Calculated properties

Sr-ended SrHfO3(101) (orthorhombic perovskite type)/Ir(111) interface by r2SCAN+rVV10 with HSE06 band edges => n-type Schottky barrier 3.34 eV
Sr5Si3/SiGe(110) metal-semiconductor junction by r2SCAN with HSE06 band edges => n-type Schottky barrier 0.77 eV, p-type Schottky barrier 0.26 eV
MgCO3(10−14) (calcite type)/CuPd(110) interface by r2SCAN+rVV10 with HSE06 band edges => n-type Schottky barrier 2.98 eV
Sc3Si5 on Si(001), with segregated In by r2SCAN with HSE06 band edges (remark: this method failed its lab check) => n-type Schottky barrier 0.07 eV, p-type Schottky barrier 1.04 eV